First-principles data

compound, symmetry, case, method, remark, result
aqueous oxidation of the Si-Si bond of SiH2(SiH3)-SiH3 (a cluster model of silicon) by H2O2 with H3O⁺, -, "microsolvated by 3 additional waters, 1 M etchant with its components preassociated, oxidation in a single step", PBE0-D3(BJ)/SMD//B3LYP-D4, this method missed its lab check; the change with temperature is unreliable, "log₁₀(k_TST/s⁻¹) per bond (80 °C, [preassociated etchant] = 1 M) -5.9"
bare RuAl(110), -, "surface Ru atom (bonded to 6 Al and 4 Ru, and to Cl of the adsorbate; 0.2 Å above the adsorbate-free surface's top heavy atom; one of 4 alike) beside intact adsorbed WCl5, coverage 1.00 per nm²", r2SCAN+rVV10, "at best metastable, as a reacted form is lower", d_min(Ru–Al) 2.55 Å; length of the longest ruthenium–aluminum bond 2.71 Å; minimum Ru–Ru bond length 3.00 Å; Ru-Ru bond length (max) 3.13 Å; surface–adsorbate Ru–Cl bond length 2.37 Å
isolated neutral Mg–Nb diatomic system, -, "lowest-lying state found, unrestricted orbitals", scalar-relativistic Hartree-Fock, unlike r2SCAN's, Nα − Nβ at R = 1.1 Å 5; Nα − Nβ at R = 1.2 Å 5; Nα − Nβ at R = 1.3 Å 5; Nα − Nβ at R = 1.4 Å 5; Nα − Nβ at R = 1.5 Å 5
AlClI3 on Al/Ni-terminated NiAl(110), -, -, rev-vdW-DF2, an adsorbate has partly split, "d(Al_ads–Ni_surf), shortest 2.47 Å; shortest Al_ads–Al_surf distance 2.91 Å; d(I_ads–Ni_surf), shortest 2.62 Å; d(I_ads–Al_surf), shortest 2.92 Å; aluminum–chlorine bond length in the adsorbate 2.15 Å; longest Al–I bond in the adsorbed species 3.14 Å"
Σ13 (320)[001] symmetric tilt grain boundary in rock-salt HfN, -, -, DFT-PBEsol, not checked against measurements; the work of separation may be too high; may not be converged, ideal work of separation 2.63 J/m²
Zn2SnO4 (zinc orthostannate), "P4122, No. 91", "Au substituting for Zn, substitutional on Wyckoff letter c (multiplicity 4), oxygen coordination number 4, mean neighbour distance 1.99 Å", DFT-HSE06, "spin-orbit coupling matters here, and is left out; less sure for a partly filled d or f shell; the carriers may be the host's own; a charge may not be stable; the host's gap may be too narrow", E(+3/+1) - E_VBM 0.62 eV; E_CBM - E(+3/+1) 2.71 eV
"hydrogenated amorphous silicon carbonitride (a-SiCN:H, 39 at.% H, Si36N22C28H54 cell)", -, "reaction Si-H + HF → Si-F + H2 of one molecule with one Si-H bond, at a 1.5 Å scissile bond chosen as representative, where the attacked silicon has 1 H, 1 N and 2 C ligands and the leaving hydrogen binds 1 Si", r2SCAN+rVV10, this method missed its lab check on reaction energies; the glass is a bond-switching model, "reaction free energy (25 °C, 1 bar of each gas, by-product in the gas phase) -1.62 eV; reaction free energy (400 °C, 1 bar of each gas, by-product in the gas phase) -1.54 eV; reaction free energy (900 °C, 1 bar of each gas, by-product in the gas phase) -1.46 eV"
H at the coincidence boundary between Mo (001) and TiN (001), -, "Γ = 1/0.79 atoms/nm², 8:9 interface supercell, twisted by 45°, TiN lattice strained -0.7% and -0.7%", DFT-r2SCAN, "this method missed its lab check; an idealized interface, with no sites tried inside the TiN", "Rice-Wang change in work of separation per solute atom, solute on the Mo fracture surface (negative if embrittling) -0.62 eV; change in the Griffith work of interfacial separation due to the solute (solute on the Mo fracture surface) -0.13 J/m²"
amorphous In-Ga-Zn-O (In:Ga:Zn = 10:1:1), -, "O atom (bonded to 2 In and 1 Ga; to 3 In and 1 Ga without the defect; 3.32 Å from the defect) at an O vacancy (charge 0; the missing O was bonded to 2 In and 1 Ga; nearest metals In at 1.7 Å, In at 1.8 Å, Ga at 2.2 Å, In at 3.6 Å and Zn at 3.8 Å)", DFT-r2SCAN, not checked against measurements; a learned potential made the glass; it may ionize in a larger cell; with the core hole its sign may differ, "O 1s binding energy shift in the initial-state approximation, relative to the O mean in the pristine film 0.01 eV; O 1s binding energy shift without final-state effects, relative to the same atom in the absence of the defect -0.39 eV"
bulk LiF, Fm-3m, etch reaction LiF(s) + CH3OH(g) → Li(OCH3)(g) + HF(g), r2SCAN+rVV10, -, overall reaction energy per atom removed 3.74 eV
Ta(110) (clean surface), -, "surface Ta atom (bonded to 10 Ta, and to C of the adsorbate; 0.1 Å above the adsorbate-free surface's top heavy atom) beside reacted acetic acid (split into C2H3O (on Ta) and OH (on Ta)), adsorbed at a surface density of 0.81 × 10¹⁴ per cm²", r2SCAN on r2SCAN+rVV10 geometries, other products may be lower, "initial-state Bader charge of Ta (no core hole) 0.24 e; QTAIM charge of Ta in the presence of the core hole, including the hole's charge -0.45 e"
monoclinic gallium oxide, -, "N–H defect pair (N_O–H_i), O site with CN = 3, q = 0, Cs defect geometry", PBEsol at r2SCAN's lattice, -, H···O distance from the defect H atom to the nearest acceptor it points toward 1.647 Å; nitrogen–hydrogen bond distance in the defect center 1.048 Å